Simulation summary

Crystal & Symmetry & Case & Theory & Remark & Result \\
\hline
hexagonal La2O3 & P-3m1, no. 164 & Mn replacing La (MnLa), ground-state configuration in each charge state & HSE06 & the supercell may bias an open shell's anisotropy; not checked against measurements & lowest of the three principal elastic dipole components, charge -1, Fermi level pinned to the VBM (positive = lattice dilation) -3.4 eV; second-largest principal value of the elastic dipole tensor Pij at q = -1 with the Fermi level at the valence band edge (positive sign for expansion) -3.3 eV; largest elastic dipole eigenvalue at charge -1, Fermi energy at the valence-band maximum (positive if the lattice expands) 0.7 eV \\
the gas-phase dissociation WFCl2 → WCl2 + F & - & - & CCSD(T)//ωB97X-D3(BJ) & not checked against measurements; a ground state's spin is unsure & BDE(0 K) 5.68 eV \\
wurtzite AlN in which Be replaces 18.8% of the cations and 6.25% of the N sites are left vacant for charge compensation & - & fully relaxed Al39Be9N45 supercell, one special quasi-random structure & HSE06 & - & ε⊥^S (static, E ⊥ c) 7.64; static k value along c at fixed strain 8.98 \\
bare Pt(111) & - & reaction Hf(NMe2)4 → C8H23HfN4* + H* (by C-H scission; Hf(NMe2)4 = tetrakis(dimethylamido)hafnium) at a full inhibitor layer of bis(dimethylamino)dimethylsilane (bound by SiMe2(NMe2)2 → SiC6H17N2* + ½ H2; 1.2 per nm²), less one molecule per cell,, 1.67 nm² cell, gas at 10 Pa & transition-state theory on rev-vdW-DF2//r²SCAN+rVV10 & not checked against measurements; with estimated vibrations & Arrhenius activation energy Ea with the adsorbed state as initial state, T = 250 °C 0.97 eV; log10(k/s⁻¹) from the adsorbed state at 250 °C 3.8; lg(k_rev/s⁻¹), T = 250 °C 2.3; log10 of the reactive sticking probability at 250 °C 0.0 \\
the reaction CH3C(CH3)CHC(CH3)CH3* → Hdmpd* + H* on Ru(10-15) & - & Hdmpd: 2,4-dimethyl-1,3-pentadiene & RPBE//rev-vdW-DF2 & not checked against measurements & surface reaction energy ΔE, each adsorbate in its own cell -0.53 eV \\
TiN & - & vacancy-assisted diffusion of substitutional O on N sites, path: the lowest for long-range travel & r2SCAN & not checked against measurements & diffusion barrier 3.32 eV \\
vacant O site in amorphous In–Ga–Zn oxide (In:Ga:Zn = 2:3:1) & - & N = 174 atoms, sample 2 & r2SCAN & a learned potential made the glass; not checked against measurements; the RPA puts such levels lower in energy & depth of the thermodynamic transition level ε(+2/0) below the CBM, using the most stable site for each charge -0.48 eV \\
SiMe3(OMe) adsorbed on amorphous SiO2 with 4.1 OH per nm² & - & coverage 0.69 per nm², intact & r²SCAN+rVV10 & one small patch, and a learned potential made the glass; the surface is metastable, as it has a lower form & net Bader charge of the adsorbate 0.05 e; vacuum level shift upon adsorption -0.08 eV \\
unsupported (111) nanosheet comprising 2 cationic layers of orthorhombic Pca21-HfO2 & - & polar along c, 4 O removed from each face per 45 Å² cell and 2 F added per O removed, polarity labels refer to the as-cut slab & HSE06 on r²SCAN+rVV10 geometries & not checked against measurements; the film left that phase as it relaxed, and what it became depends on the search; the phase may yet survive in DFT; the k-mesh can miss a band edge & ionization potential E_vac − E_VBM at the positively polarized surface 9.49 eV; IP on the negative side of the polarization 9.77 eV; electron affinity of the positive polar surface 3.13 eV; electron affinity (negative polarization face) 3.40 eV; calculated band gap (counting any surface states) 6.4 eV \\
an isolated pair of neutral P and Xe atoms & - & lowest electronic state found, classical scattering by the repulsive part of the potential, by centre-of-mass energy & scalar-relativistic LDA & not checked against measurements & momentum-transfer cross section at 100 eV 4.66 Å²; momentum-transfer cross section at 300 eV 2.68 Å²; momentum-transfer cross section at 1000 eV 1.33 Å²; momentum-transfer cross section at 3000 eV 0.629 Å² \\
non-crystalline Al2O3 carrying 7.2 OH per nm² of surface & - & C atom (bonded to 2 H, N and C) of intact adsorbed BuNH2, surface concentration Γ = 0.90 nm⁻² & HSE06 ΔSCF on r²SCAN+rVV10 geometries & one small patch, and a learned potential made the glass; the surface is metastable, as it has a lower form & C 1s core-level binding energy (CLBE, from the surface's pre-adsorption vacuum level, aligned to one measured peak) 291.77 eV \\
InGaZnO4 with an amorphous structure & - & O atom (bonded to 1 In, 1 Ga and 1 Zn; to 1 In, 1 Ga and 2 Zn without the defect; 3.15 Å from the defect) at interstitial H (charge -1; as a hydroxyl; nearest metals Zn at 2.4 Å, Zn at 2.4 Å, Zn at 2.4 Å, Zn at 2.9 Å and Zn at 3.0 Å) & HSE06 on r²SCAN geometries & such values missed their lab check; a learned potential made the glass; metals trap two of the electrons, and in HSE06 such forms are almost never as stable as charge +1; includes a lasting rearrangement of the glass & ¹⁷O quadrupolar coupling constant C_Q 5.08 MHz \\